Calculated properties

compound	case	theory	remark	core-level Ti 2p3/2 binding energy (from the Fermi level, calibrated to one measured line) [eV]
clean TiN(100)	surface Ti atom (bonded to 5 N, and to Al of the adsorbate; 0.1 Å below the adsorbate-free surface's top heavy atom) beside the adsorbed product of the step AlEt3 → AlEt2* + Et*, at a coverage of 0.86/nm²	r²SCAN ΔSCF on r²SCAN+rVV10 geometries	its lab check passed, but had no case like this; its calibration, in a metal, may not carry over; the product may have lower forms	454.63